DFT results

1. amorphous In-Ga-Zn oxide (In:Ga:Zn = 5:1:6), O atom (of those within 4 Å) whose 1s level changes most at an O vacancy (charge +2): DFT-r2SCAN (remark: such values missed their lab check; a learned potential made the glass; some sites aren't minima in HSE06; some sites include a lasting rearrangement of the glass) average absolute quadrupolar coupling constant C_Q of O-17, 5 sites bonded to 1 In, 1 Ga and 2 Zn 2.76 MHz, 5-site mean of the magnitude of C_Q = eQV_zz/h for O-17 bound to 1 In and 3 Zn 2.26 MHz
2. a-In–Ga–Zn–O with cation ratio In:Ga:Zn = 1:1:4, O atom (of those within 4 Å) whose 1s level changes most at an O vacancy holding two H (charge 0): HSE06 on r2SCAN geometries (remark: such values missed their lab check; a learned potential made the glass; some sites include a lasting rearrangement of the glass) absolute value of C_Q(¹⁷O), averaged over 6 sites 2.58 MHz, ¹⁷O NMR quadrupolar coupling magnitude abs(C_Q), lowest of 6 sites 2.05 MHz, maximum magnitude of the ¹⁷O quadrupolar coupling constant C_Q over 6 sites 3.33 MHz, variability (1 SD) in the magnitude of the ¹⁷O QCC (C_Q) across 6 sites 0.48 MHz
3. non-crystalline In2O3, O atom (of those within 4 Å) whose 1s level changes most at interstitial H (charge -1): DFT-r2SCAN (remark: such values missed their lab check; a learned potential made the glass; some sites aren't minima in HSE06; some sites include a lasting rearrangement of the glass; most sites probably have a lower form) absolute value of C_Q(¹⁷O), averaged over 28 sites 3.16 MHz, ¹⁷O NMR quadrupolar coupling magnitude abs(C_Q), lowest of 28 sites 0.93 MHz, maximum magnitude of the ¹⁷O quadrupolar coupling constant C_Q over 28 sites 4.80 MHz, variability (1 SD) in the magnitude of the ¹⁷O QCC (C_Q) across 28 sites 1.09 MHz, mean ¹⁷O abs(C_Q), 10 sites bonded to 3 In 4.21 MHz, mean ¹⁷O abs(C_Q), 18 sites bonded to 4 In 2.57 MHz
4. low-density amorphous InGaZnO4 (4.75 g/cm³), O atom (of those within 4 Å) whose 1s level changes most at an O vacancy holding one H (charge +1): DFT-r2SCAN (remark: such values missed their lab check; a learned potential made the glass; some sites include a lasting rearrangement of the glass) absolute value of C_Q(¹⁷O), averaged over 24 sites 4.05 MHz, ¹⁷O NMR quadrupolar coupling magnitude abs(C_Q), lowest of 24 sites 1.66 MHz, maximum magnitude of the ¹⁷O quadrupolar coupling constant C_Q over 24 sites 5.92 MHz, variability (1 SD) in the magnitude of the ¹⁷O QCC (C_Q) across 24 sites 1.45 MHz
5. a-In–Ga–Zn–O with cation ratio In:Ga:Zn = 3:2:1, O atom (of those within 4 Å) whose 1s level changes most at an O vacancy holding one H (charge -1; with two electrons trapped on metals): LAK on r2SCAN geometries (remark: such values missed their lab check; a learned potential made the glass; most sites may ionize in a larger cell; some sites include a lasting rearrangement of the glass; most sites are probably less stable than at charge +1) mean ¹⁷O abs(C_Q), 4 sites bonded to 3 In 4.64 MHz, 3-site mean of the magnitude of C_Q = eQV_zz/h for O-17 bound to 3 In and 1 Zn 2.68 MHz, average absolute quadrupolar coupling constant C_Q of O-17, 5 sites bonded to 1 In, 1 Ga and 1 Zn 4.47 MHz
6. amorphous In-Ga-Zn oxide (In:Ga:Zn = 2:1:1), O atom (of those within 4 Å) whose 1s level changes most at an O vacancy holding two H (charge 0): HSE06 on r2SCAN geometries (remark: such values missed their lab check; a learned potential made the glass; some sites include a lasting rearrangement of the glass) absolute value of C_Q(¹⁷O), averaged over 8 sites 2.78 MHz, ¹⁷O NMR quadrupolar coupling magnitude abs(C_Q), lowest of 8 sites 1.58 MHz, maximum magnitude of the ¹⁷O quadrupolar coupling constant C_Q over 8 sites 4.70 MHz, variability (1 SD) in the magnitude of the ¹⁷O QCC (C_Q) across 8 sites 0.99 MHz